Calculations on a platinum-on-aluminum substitution in w-aluminum nitride (charge 0, spin 3/2, about C3v symmetry, nucleus: Al with 4 N at 1.89 to 1.91 Å, 5.02 Å from the atom with the most spin) with r²SCAN on HSE06 geometries yield a ²⁷Al quadrupolar coupling constant of 2.30 MHz and a ∫(ρ↑ − ρ↓) dV over the atom's Voronoi cell of 0.004 electrons.